Formula	Symmetry	System	Functional	Result
Ba2N	R-3m	at 2 GPa	PBE	density of states within about 0.2 eV of the Fermi level 0.665 states/eV per atom; mean Fermi velocity 2.770 10⁵ m/s; Drude plasma energy (mean over directions) 2.242 eV; Drude plasma energy (in the basal plane) 2.601 eV; Drude plasma energy (along c) 1.244 eV; resistivity times mean free path, ρλ (mean over directions) 28.65 10⁻¹⁶ Ω m²
Hg3Bi2	Pn-3m	-	PBEsol	density of states within about 0.2 eV of the Fermi level 0.451 states/eV per atom
TaNbV4	F-43m	-	LDA	density of states within about 0.2 eV of the Fermi level 1.485 states/eV per atom
hcp La	P63/mmc, hexagonal	-1.2% [11-20] uniaxial strain	LDA	density of states within about 0.2 eV of the Fermi level 1.662 states/eV per atom; mean Fermi velocity 4.018 10⁵ m/s; energy relative to the unstrained cell 0.303 meV/atom; uniaxial stress, positive in tension -0.442 GPa